Computed values

a-InGaZnO4 model prepared by cooling at 3 K/ps, O atom (bonded to 2 Ga and 1 Zn; 3.16 Å from the defect) at an O vacancy (charge 0; the missing O was bonded to 2 Ga and 1 Zn; nearest metals Zn at 1.4 Å, Ga at 1.6 Å, Ga at 2.6 Å, Ga at 3.2 Å and Zn at 3.5 Å) | r²SCAN (remark: not checked against measurements; a learned potential made the glass; with the core hole its sign may differ) | O 1s BE shift (initial state only) vs. mean O BE of the defect-free film: -0.12 eV | initial-state O 1s core-level shift (CLS) from the same atom's binding energy in the pristine structure: -0.14 eV